DFT results

Crystal & System & Functional & Remark & Common logarithm of the net per-site reaction rate in s⁻¹ at 150 °C, competition from other reactions ignored & Common logarithm of the net per-site reaction rate in s⁻¹ at 250 °C, competition from other reactions ignored & Common logarithm of the net per-site reaction rate in s⁻¹ at 350 °C, competition from other reactions ignored & Common logarithm of the net per-site reaction rate in s⁻¹ at 450 °C, competition from other reactions ignored \\
\hline
dried non-crystalline SiO$_2$ featuring exposed, strained Si sites and free OH groups at an areal density of 1.4 nm⁻² & reaction HfCp(NMe2)3 → Hf(C5H5)(NMe2)2* + NMe2* (opening one of the surface's Si-O bonds; HfCp(NMe2)3 = (cyclopentadienyl)tris(dimethylamido)hafnium), 1.45 nm² supercell, gas pressure 10 Pa & transition-state theory on optB88-vdW//r²SCAN+rVV10 & r2SCAN+rVV10 missed its lab check on sticking probabilities; a lower path may exist; an unconfirmed saddle; one patch of a glass that a learned potential made; the adsorbed molecule has a nearly broken bond; the slab has a lower form; with estimated vibrations & 2.6 & 4.1 & 4.0 & 4.0 \\